First-principles data

According to DFT-r2SCAN, Ba3WS6 (Fm-3m) has a formation energy from the elements of -1.48 eV per atom.
At the DFT-PBE level, Zn4SeTe3 (R3m) shows a formation energy from the elements of -0.61 eV per atom.
At the DFT-r2SCAN level, Ta2NbSbO10 (Pmm2) shows a formation energy from the elements of -2.55 eV per atom.
According to DFT-PBEsol, the cobalt nitride Co3N4 (Fd-3m) (remark: doubtful: it includes the strain energy of another functional's geometry) has a formation energy from the elements of 0.17 eV per atom.
At the DFT-PBE level, Pb3Zr2SnO9 (Amm2) shows a formation energy from the elements of -2.14 eV per atom.
According to WC, the rubidium indium sulfide RbInS2 (I4/mcm) has a formation energy from the elements of -1.02 eV per atom.
According to DFT (LDA), the indium gallium aluminum antimonide In2GaAl2Sb5 (Imm2) has a formation energy from the elements of -0.15 eV per atom.
According to rev-vdW-DF2, MgGe2Sn3O6 (P4mm) has a formation energy from the elements of -1.52 eV per atom.
At the r2SCAN+D3(BJ) level, SnMoS4 (P-6m2) shows a formation energy from the elements of -0.55 eV per atom.
According to optB88-vdW, TaW3S8 (P-6m2) has a formation energy from the elements of -1.10 eV per atom.
According to SevenNet-l3i5+D3(BJ) (machine-learned potential), TiSiO4 (P-6m2) has a formation energy from the elements of -2.85 eV per atom.
According to vdW-DF-C09, the strontium manganese rhenium oxide Sr2MnReO6 (Fm-3m) (remark: doubtful: it includes the strain energy of another functional's geometry) has a formation energy from the elements of -2.52 eV per atom.
At the PET-OMat-S (machine-learned potential) level, the hafnium zirconium nickel silicide HfZrNi2Si4 (Pm) shows a formation energy from the elements of -0.58 eV per atom.
According to DFT-PBEsol, the zirconium tungsten titanium silicide ZrW2TiSi4 (Pm) has a formation energy from the elements of -0.44 eV per atom.
According to r2SCAN+rVV10, MoTiS2Se2 (P3m1) (remark: doubtful: it includes the strain energy of another functional's geometry) has a formation energy from the elements of -1.07 eV per atom.
According to vdW-DF, AlB7N8 (Imm2) (remark: doubtful: it includes the strain energy of another functional's geometry) has a formation energy from the elements of -1.23 eV per atom.